InAlP2 (P-4m2) with a substitutional Be concentration of 3.4×10²⁰/cm³ (3.12% of Al lattice sites), chemically ordered alloy, periodic neutral impurities, r2SCAN lattice of the undoped host, spin-orbit coupling neglected
functional: TASK on r2SCAN geometries
remark: not checked against measurements
depth of the Fermi level below the VBM (pristine host, same hole density, compensating jellium): 0.155 eV

Hg-substituted InAs (F-43m, In-site dopant fraction 6.25%, dopant concentration 1.1×10²¹ cm⁻³), neutral dopants in a periodic supercell, lattice constants fixed at the undoped r2SCAN+rVV10 values, without SOC
functional: LAK on r2SCAN geometries
remark: not checked against measurements
depth of the Fermi level below the VBM (pristine host, same hole density, compensating jellium): 0.271 eV

1.5×10²¹ cm⁻³ Tl-doped Si3Ge (P-4m2 host, Si-site dopant fraction 4.17%), ordered (non-random) alloy, ordered array of neutral dopants, site adjacent to 2 Si and 2 Ge atoms, undoped-host r2SCAN cell, site point group C2v, SOC off
functional: LAK on r2SCAN geometries
remark: not checked against measurements; another form is close in energy, and other methods may prefer it
depth of the Fermi level below the VBM (pristine host, same hole density, compensating jellium): 0.420 eV

Si3Ge (P-4m2) with a substitutional Tl concentration of 3.8×10²⁰/cm³ (3.12% of Ge lattice sites), chemically ordered alloy, periodic neutral impurities, r2SCAN lattice of the undoped host, spin-orbit coupling neglected
functional: TASK on r2SCAN geometries
remark: not checked against measurements
VBM position above EF: 0.199 eV
EC − EF: 0.801 eV